First-principles data

Q: What does HSE give for a substitutional zinc atom complexed with a substitutional bismuth atom (Zn_Si–Bi_Si) in Si (elemental silicon) (ground-state configuration in each charge state)?
A: The ΔE_form at ε_vol = -1.5% (hydrostatic), q = -1, EF at VBM is 152 meV, the ΔE_form at ε_vol = +1.5% (hydrostatic), q = -1, EF at VBM is -151 meV, the change in defect formation energy at -2% biaxial strain in the (001) plane, most favorable orientation, charge state -1, Fermi level at the VBM is 148 meV, the change in defect formation energy at +2% biaxial strain in the (001) plane, most favorable orientation, charge state -1, Fermi level at the VBM is -433 meV, the strain-induced shift in formation energy for the lowest-energy defect orientation, uniaxial stress along [110], -1% strain, q = -1, EF = E_VBM is -21 meV and the strain-induced shift in formation energy for the lowest-energy defect orientation, uniaxial stress along [110], +1% strain, q = -1, EF = E_VBM is -105 meV.

Q: What does rev-vdW-DF2 give for the band of the O-H stretch of weakly hydrogen-bonded OH bonded to Si (the lower in wavenumber of 2 such; 4 modes per cell) at the reacting site after the step O-MoOCl3* + NH3 → O-MoOCl2(NH2)* + HCl (earlier: MoOCl4 binds at O-H and loses Cl as HCl) on hydroxylated α-cristobalite SiO2(101) (single silanols, 4.9 OH/nm²) (cell area 1.6 nm²) (remark: the product may have lower forms)?
A: The d_avg of the bonds involved in the stretching mode is 0.980 Å.

Q: What does PBEsol ΔSCF on r2SCAN+rVV10 geometries give for a C atom (bonded to 3 C and Pt) of intact adsorbed Pt(MeCp)Me3 on bare monoclinic HfO2(-111) (coverage 0.76 per nm²) (remark: its lab check passed, but had no case like this)?
A: The C 1s BE (vs. E_vac of the adsorbate-free surface, one-point calibration to experiment) is 290.59 eV.